Computed values

| crystal | symmetry | case | theory | remark | result |
|---|---|---|---|---|---|
| Sr4PSbICl | P2/m | - | HSE06 | - | calculated VBM–CBM gap 1.78 eV |
| orthorhombic KP | P2₁2₁2₁ | (100)-oriented surface, 12.0 Å thick | r²SCAN | - | specific surface energy 0.45 J/m^2 |
| monoclinic ordered GaP₀.₄As₀.₄Sb₀.₂ | C2 | (100)-oriented surface, 13.4 Å thick | PBEsol | - | mean nearest-neighbour distance 2.417 Å; extent of the slab's atomic coordinates along the surface normal 12.20 Å; shortest interatomic distance 2.326 Å |
| triclinic Mg₅SbZn₃S₉ | P1 | distant pair | SevenNet-0+D3(BJ) (machine-learned potential) | doubtful: the cell, or its vacuum, may be too small for this result | pair interaction energy (negative = attractive) 0.280 eV |
| Na8SbSe7 | Cm | middle pair | r²SCAN+rVV10 | doubtful | pair interaction energy (negative = attractive) -0.714 eV |
| ZrSiO4 | I41/amd | Rh substituting for Si, 1 in 6 | r²SCAN+D3(BJ)-ATM | - | total spin magnetic moment of the cell 1 Bohr magnetons; largest atomic spin magnetic moment 0.504 Bohr magnetons |
| LaTa2Ru3 | P4/mmm | neutral Ru interstitial, 24-atom cell, from the pure elements | r²SCAN | - | E_f 3.77 eV |
| monoclinic IrPtCo₆Si₄ | Pm | - | PBEsol | - | density 10.46 g/cm3; mean nearest-neighbour distance 2.293 Å; unit-cell parameter a 5.130 Å; cell length b 3.732 Å; lattice parameter c 7.073 Å; interaxial angle β in the conventional cell 90.30 ° |
| rhombohedral Rb₄CdP₂ | R-3m | - | TPSSh | - | calculated widest gap in the density of states around EF 1.392 eV; calculated occupied-unoccupied gap 1.392 eV |
| hexagonal WRh₅ | P-62m | (10-10)-oriented surface, 4.1 Å thick | r²SCAN+D3(BJ)-ATM+SOC | - | WF 4.28 eV |
| monoclinic InSb₅Se₄Te₅ | Cm | - | HSE06+D3 | - | calculated minimum vertical band gap 0.728 eV |
| orthorhombic AuSb | Pnma | (010)-oriented surface, 7.6 Å thick | PBEsol | - | WF 4.53 eV |
| tetragonal Ca₄FeO₅ | I4/m | - | PBEsol+U | doubtful: the run may have ended in a false, metastable or unconverged electronic or spin state | average DOS within approximately ±0.2 eV of the Fermi level 0.361 states/eV per atom; DOS spin polarization near EF -100 % |
| tetragonal CoPt₂ | I4₁/amd | (110)-oriented surface, 4.0 Å thick | PBEsol+DMFT | - | maximum long-time d-shell magnetic moment in the paramagnetic phase 1.848 Bohr magnetons; largest instantaneous d-shell magnetic moment 1.999 Bohr magnetons |
| CdHg3S4 | Pmn21 | Au substituting for Cd, 1 in 4 | HSE06 | doubtful | total spin magnetic moment of the cell 0.256 Bohr magnetons; largest atomic spin magnetic moment 0.062 Bohr magnetons |
| tetragonal CaMgAg₅ | I-4m2 | - | r²SCAN+rVV10 | - | average DOS within approximately ±0.4 eV of the Fermi level 0.344 states/eV per atom |